{"compound": "Ru(C₂H₅)Cl₃(ads) → RuCl₃(ads) + C₂H₅(ads) on Ru(0001)", "method": "r2SCAN+rVV10//rev-vdW-DF2", "remark": "the same calculation in rev-vdW-DF2 missed its lab check; further bonds break past the saddle", "activation barrier from the adsorbed reactant [eV]": 0.56}